Computed values

r²SCAN+rVV10 gives the reaction C11H19O2* + H2 → Hthd + H* at a full inhibitor layer of 2,2,6,6-tetramethyl-3,5-heptanedione (enol) (bound by Hthd + OH* → C11H19O2* + H2O; 1.8 per nm²) on amorphous Al2O3 with 7.2 OH per 100 Å² of surface (1.11 nm² cell) (remark: this method missed its lab check on layers' densities and losses; a higher saddle may lie on the way; crowded by its periodic images; one patch of a glass that a learned potential made; the slab has a lower form) an energy barrier with respect to the adsorbed state of 1.92 eV and an apparent barrier (transition state vs. separated reactants) of 1.81 eV. rev-vdW-DF2//r²SCAN+rVV10 predicts that the reaction MoH(C5H5)2* + H2 → MoH2(C5H5)* + CpH on a-HfO2 at 6.7 OH nm⁻² with surface-bound O-MoH(C5H5)2* from the Cp2MoH2 + O-H* step with H2 elimination (1.19 nm² cell) (remark: not checked against measurements; a lower path may exist; one patch of a glass that a learned potential made; the reference surface relaxed to a lower form) has an energy barrier with respect to the adsorbed state of 1.80 eV and an apparent barrier (transition state vs. separated reactants) of 1.69 eV. RPBE//r²SCAN+rVV10 predicts that the reaction HfCp(OMe)3 → Hf(C5H5)(OMe)2* + OMe* (HfCp(OMe)3 = (cyclopentadienyl)trimethoxohafnium) on bare TiSi2 (C54) (001) (1.57 nm² cell) (remark: r2SCAN+rVV10 missed its lab check on barriers; other bonds change too; the slab has a lower form) has an energy barrier with respect to the adsorbed state of 0.43 eV and an apparent barrier (transition state vs. separated reactants) of -0.60 eV. optB88-vdW//r²SCAN+rVV10 predicts that the reaction MoF6 → MoF5* + F* (opening one of the surface's Si-Ge bonds) on H-terminated Si0.5Ge0.5(100)-(2×1) (one H per dimer atom) (1.22 nm² cell) (remark: r2SCAN+rVV10 missed its lab check on barriers; a spin crossing wasn't calculated; an electron probably moves on adsorption; from a constrained structure, not a true saddle; its electronic state is in doubt; one random arrangement of the alloy; the path was followed in a higher electronic state) has an energy barrier with respect to the adsorbed state of 0.98 eV. optB88-vdW//r²SCAN+rVV10 predicts that the reaction Co(CO)3(NO) → Co(CO)3* + NO* on bare Ru(0001) (1.01 nm² cell) (remark: r2SCAN+rVV10 missed its lab check on barriers; the saddle may be that of another motion) has an energy barrier with respect to the adsorbed state of 0.44 eV and an apparent barrier (transition state vs. separated reactants) of -2.91 eV. optB88-vdW//r²SCAN+rVV10 gives the reaction Hf(MeCp)2Me(OMe) → C14H19HfO* + H* (by C-H scission; Hf(MeCp)2Me(OMe) = methoxo(methyl)bis(methylcyclopentadienyl)hafnium) on clean platinum (111) surface (1.07 nm² cell) (remark: r2SCAN+rVV10 missed its lab check on barriers; its electronic state is in doubt) an energy barrier with respect to the adsorbed state of 1.04 eV and an apparent barrier (transition state vs. separated reactants) of -0.86 eV. optB88-vdW//r²SCAN+rVV10 predicts that the reaction Mo(CO)6 → Mo(CO)5* + CO* at a full inhibitor layer of pivalic acid (bound by tBuCOOH → C5H9O2* + ½ H2; 3.9 per nm²) on bare (100) face of TiN (1.78 nm² cell) (remark: not checked against measurements; from a constrained structure, not a true saddle; its electronic state is in doubt; the reference layer relaxed to a lower form) has an energy barrier with respect to the adsorbed state of 6.00 eV. optB88-vdW//r²SCAN+rVV10 predicts that the reaction Mo(CO)6 → Mo(CO)5* + CO* on bare TiC(100) (1.21 nm² cell) (remark: r2SCAN+rVV10 missed its lab check on barriers; the saddle may be that of another motion) has an energy barrier with respect to the adsorbed state of 0.63 eV and an apparent barrier (transition state vs. separated reactants) of -0.56 eV. RPBE//r²SCAN+rVV10 predicts that the reaction BuSH → SH* + C4H9* (BuSH = butanethiol) on bare cubic TaN(100), distorted (1.54 nm² cell) (remark: r2SCAN+rVV10 missed its lab check on barriers; a structure isn't fully relaxed; its electronic state is in doubt; the ideal slab's distortion is peculiar to this cell) has an energy barrier with respect to the adsorbed state of 0.99 eV and an apparent barrier (transition state vs. separated reactants) of 0.99 eV. HSE06-D3(BJ)//r²SCAN+rVV10 predicts that the reaction O-H* + Hf(NEtMe)4 → O-Hf(NEtMe)3* + HNEtMe (Hf(NEtMe)4 = tetrakis(ethylmethylamido)hafnium) on OH/4H-SiC(0001) (one OH on every first-layer Si) (1.80 nm² cell) (remark: r2SCAN+rVV10 missed its lab check on barriers; on the hexagonally stacked one of this polytype's two terraces) has an energy barrier with respect to the adsorbed state of 0.17 eV and an apparent barrier (transition state vs. separated reactants) of -0.69 eV. rev-vdW-DF2//r²SCAN+rVV10 gives the reaction HfCp(NMe2)3 → Hf(NMe2)3* + C5H5* (HfCp(NMe2)3 = (cyclopentadienyl)tris(dimethylamido)hafnium) on Mo(110), with half a layer of O in threefold hollows (2×1) (1.12 nm² cell) (remark: r2SCAN+rVV10 missed its lab check on barriers; a higher saddle may lie on the way; crowded by its periodic images; the saddle may be that of another motion) an energy barrier with respect to the adsorbed state of 1.22 eV and an apparent barrier (transition state vs. separated reactants) of -0.26 eV. r²SCAN+rVV10 gives the reaction HfCp2Me2 → Hf(C5H5)2Me* + Me* (HfCp2Me2 = bis(cyclopentadienyl)dimethylhafnium) on clean copper (111) surface (0.88 nm² cell) (remark: this method missed its lab check on barriers; an approximate top, which may be no true saddle; an unconfirmed saddle) an energy barrier with respect to the adsorbed state of 0.57 eV and an apparent barrier (transition state vs. separated reactants) of -0.36 eV. ωB97M-V//r²SCAN+rVV10 gives the reaction Co(C5H5)* + H2 → CoH(C5H5)* + H* (with that H on an atom that held the fragment) on O-Co(C5H5)*-modified a-SiO2 (4.1 OH per square nanometre), the chemisorbed product of O-H* + CoCp2 → O-Co(C5H5)* + CpH (1.45 nm² cell) (remark: not checked against measurements; a spin crossing wasn't calculated; an unconfirmed saddle; one patch of a glass that a learned potential made; the precursor's own reaction is doubtful; the slab has a lower form) an energy barrier with respect to the adsorbed state of 1.01 eV and an apparent barrier (transition state vs. separated reactants) of 0.95 eV. HSE06-D3(BJ)//r²SCAN+rVV10 gives the reaction O-H* + MoCl5 → O-MoCl4* + HCl at a full inhibitor layer of aniline (bound by aniline + OH* → C6H6N* + H2O; 3.3 per nm²) on hydroxylated hexagonal La2O3(0001) slab with a surface OH concentration of 10.0 nm⁻² (1.20 nm² cell) (remark: not checked against measurements; a surface atom is drawn up, over an unknown barrier; from a constrained structure, not a true saddle; the adsorbed precursor is ionized, so this holds only at about one per cell; the reference layer relaxed to a lower form; the slab has a lower form; the surface has many forms, and lower ones may exist; the true top may be higher) an energy barrier with respect to the adsorbed state of 0.83 eV. rev-vdW-DF2//r²SCAN+rVV10 gives the reaction Si-H* + MoOCl4 → Si-Cl* + MoHOCl3 on NH2/H-terminated Si(100)-(2×1) (one of each per dimer, all NH2 on the same side of the dimer row) (1.18 nm² cell) (remark: r2SCAN+rVV10 missed its lab check on barriers; an electron probably moves on adsorption) an energy barrier with respect to the adsorbed state of 0.85 eV. HSE06-D3(BJ)//r²SCAN+rVV10 gives the reaction O-H* + Hf(MeCp)2Me(OMe) → O-Hf(MeCp)2(OMe)* + CH4 (Hf(MeCp)2Me(OMe) = methoxo(methyl)bis(methylcyclopentadienyl)hafnium) on amorphous InGaZnO4 with 6.9 OH per nm² (1.16 nm² cell) (remark: r2SCAN+rVV10 missed its lab check on barriers; one patch of a glass that a learned potential made; the slab has a lower form) an energy barrier with respect to the adsorbed state of 0.70 eV and an apparent barrier (transition state vs. separated reactants) of -0.95 eV. ωB97M-V//r²SCAN+rVV10 predicts that the reaction C2H5O* + H2 → EtOH + H* at a full inhibitor layer of ethanol (bound by EtOH + OH* → C2H5O* + H2O; 3.4 per nm²) on OH-terminated a-MoO3 (4.1 OH/nm²) as a model for molybdenum native oxide (1.46 nm² cell) (remark: r2SCAN+rVV10 missed its lab check on layers' densities and losses; one patch of a glass that a learned potential made) has an energy barrier with respect to the adsorbed state of 1.77 eV, an apparent barrier (transition state vs. separated reactants) of 1.58 eV, a final-state energy with products adsorbed, relative to reactants at infinite separation of 1.45 eV, a ΔE_r for non-interacting reactants going to non-interacting products of 1.84 eV and a by-product desorption energy of 0.38 eV. optB88-vdW//r²SCAN+rVV10 gives the reaction Ru(C5H5)* + H2 → RuH* + CpH on amorphous TiO2 (4.1 OH/nm²) after O-H* + RuCp2 → O-Ru(C5H5)* + CpH (1.46 nm² cell) (remark: not checked against measurements; a higher saddle may lie on the way; includes a rearrangement of the surface; one patch of a glass that a learned potential made; the adsorbed and transition states count from slightly different forms of the surface; the reference surface relaxed to a lower form) an energy barrier with respect to the adsorbed state of 1.26 eV. HSE06-D3(BJ)//r²SCAN+rVV10 predicts that the reaction Ru(EtCp)* + H2 → RuH(EtCp)* + H* (with that H on an atom that held the fragment) on amorphous WO3 with 4.1 OH per nm² (a model of tungsten's native oxide), carrying the product of O-H* + Ru(EtCp)(dmpd) → O-Ru(EtCp)* + Hdmpd (1.46 nm² cell) (remark: not checked against measurements; its electronic state is in doubt; one patch of a glass that a learned potential made; the adsorbed and transition states count from slightly different forms of the surface; the precursor's own reaction is doubtful; the reference surface relaxed to a lower form) has an energy barrier with respect to the adsorbed state of 1.46 eV. rev-vdW-DF2//r²SCAN+rVV10 predicts that the reaction RuCpEt(CO)2 → Ru(C5H5)(CO)2* + Et* (RuCpEt(CO)2 = dicarbonyl(cyclopentadienyl)(ethyl)ruthenium) on clean cobalt (0001) surface (0.84 nm² cell) (remark: r2SCAN+rVV10 missed its lab check on barriers; a lower path may exist; a structure isn't fully relaxed) has an energy barrier with respect to the adsorbed state of 0.58 eV and an apparent barrier (transition state vs. separated reactants) of -1.42 eV. rev-vdW-DF2//r²SCAN+rVV10 gives the reaction Ru(cymene)(chd·H)* + H2 → RuH(cymene)* + chd·H2 on β-Si3N4(0001) with 6.0 OH and 6.0 NH per nm², carrying the product of O-H* + Ru(cymene)(chd) → O-Ru(cymene)(chd·H)* (1.50 nm² cell) (remark: not checked against measurements; a lower path may exist; the saddle may be that of another motion; the slab has a lower form) an energy barrier with respect to the adsorbed state of 0.69 eV and an apparent barrier (transition state vs. separated reactants) of 0.60 eV. rev-vdW-DF2//r²SCAN+rVV10 predicts that the reaction [C4H9S]* + MoCl5 → Cl* + [C4H9S]MoCl4 at a full inhibitor layer of butanethiol (bound by BuSH + OH* → C4H9S* + H2O; 3.8 per nm²), less one molecule per cell, on non-crystalline RuO2 skin on Ru(0001) carrying 3.8 OH groups per nm² (native oxide of ruthenium, modelled) (1.57 nm² cell) (remark: not checked against measurements; from a constrained structure, not a true saddle; its electronic state is in doubt; one patch of a glass that a learned potential made; the adsorbed precursor is ionized, so this holds only at about one per cell; the reference layer relaxed to a lower form) has an energy barrier with respect to the adsorbed state of 0.25 eV. optB88-vdW//r²SCAN+rVV10 predicts that the reaction Ru(dmbd)(CO)3 → RuC9H10O3* (in which the surface's O-H bond parts; Ru(dmbd)(CO)3 = tricarbonyl(2,3-dimethylbutadiene)ruthenium) on hydroxylated wz-ZnO(0001) slab with a bridging OH surface density of 5.6 nm⁻² (1.08 nm² cell) (remark: r2SCAN+rVV10 missed its lab check on barriers; a lower, reacted state exists; the polar slab has an unscreened field) has an energy barrier with respect to the adsorbed state of 0.57 eV. rev-vdW-DF2//r²SCAN+rVV10 predicts that the reaction WF6 → WF5* + F* at a full inhibitor layer of acetic acid (bound by AcOH → C2H3O2* + ½ H2; 7.4 per nm²), less one molecule per cell, on clean tungsten (110) surface (1.48 nm² cell) (remark: not checked against measurements; from a constrained structure, not a true saddle; the adsorbed precursor is ionized, so this holds only at about one per cell; the inhibitors move aside, over an unknown barrier) has an energy barrier with respect to the adsorbed state of 2.47 eV. optB88-vdW//r²SCAN+rVV10 gives the reaction MoO2Cl2 → MoO2Cl2* (in which the surface's Ge-Ge bond parts) on Ge(100)-(2×1), with one H on each dimer atom (1.28 nm² cell) (remark: r2SCAN+rVV10 missed its lab check on barriers; its electronic state is in doubt) an energy barrier with respect to the adsorbed state of 1.21 eV and an apparent barrier (transition state vs. separated reactants) of 0.68 eV. RPBE//r²SCAN+rVV10 gives the reaction C4H9S* → C4H9* + S* at a full inhibitor layer of butanethiol (bound by BuSH → C4H9S* + ½ H2; 7.0 per nm²) on bare Rh(111) (0.99 nm² cell) (remark: r2SCAN+rVV10 missed its lab check on layers' densities and losses; a lower path may exist; its electronic state is in doubt; r2SCAN+rVV10's magnetism here may be an artefact) an activation energy (E_act) of 1.58 eV. RPBE//r²SCAN+rVV10 predicts that the reaction HfCp(NMe2)3 → Hf(NMe2)3* + C5H5* (HfCp(NMe2)3 = (cyclopentadienyl)tris(dimethylamido)hafnium) on bare NiAl(110) (0.92 nm² cell) (remark: r2SCAN+rVV10 missed its lab check on barriers; a lower path may exist; crowded by its periodic images) has an energy barrier with respect to the adsorbed state of 1.59 eV and an apparent barrier (transition state vs. separated reactants) of 2.97 eV. rev-vdW-DF2//r²SCAN+rVV10 gives the reaction Ru(acac)3 → Ru(acac)2* + acac* (Ru(acac)3 = tris(acetylacetonato)ruthenium) on hydroxylated (-111) surface of monoclinic ZrO2, with 4.5 bridging OH groups per nm² (1.33 nm² cell) (remark: r2SCAN+rVV10 missed its lab check on barriers; a lower, reacted state exists) an energy barrier with respect to the adsorbed state of 1.01 eV. optB88-vdW//r²SCAN+rVV10 predicts that the reaction MoCl5 → MoCl4* + Cl* on CoSi2(111) (bare, Si-Co-Si termination) (1.10 nm² cell) (remark: r2SCAN+rVV10 missed its lab check on barriers; a lower, reacted state exists) has an energy barrier with respect to the adsorbed state of 0.05 eV. ωB97M-V//r²SCAN+rVV10 gives the reaction O-H* + MoCp2H2 → O-MoH(C5H5)2* + H2 (MoCp2H2 = bis(cyclopentadienyl)dihydridomolybdenum) on amorphous Ta2O5 with 4.7 OH per 100 Å² of surface (1.27 nm² cell) (remark: r2SCAN+rVV10 missed its lab check on barriers; a lower path may exist; a structure isn't fully relaxed; one patch of a glass that a learned potential made; the slab has a lower form) an energy barrier with respect to the adsorbed state of 1.57 eV and an apparent barrier (transition state vs. separated reactants) of 0.07 eV. HSE06-D3(BJ)//r²SCAN+rVV10 gives the reaction O-H* + Ru(cymene)(chd) → O-Ru(chd)(cymene·H)* (Ru(cymene)(chd) = (1,3-cyclohexadiene)(p-cymene)ruthenium) on model of the native oxide film on cobalt, wurtzite CoO(0001) with bridging OH at a surface density of 5.7 nm⁻² (1.40 nm² cell) (remark: r2SCAN+rVV10 missed its lab check on barriers; a lower path may exist) an energy barrier with respect to the adsorbed state of 2.22 eV and an apparent barrier (transition state vs. separated reactants) of 1.00 eV.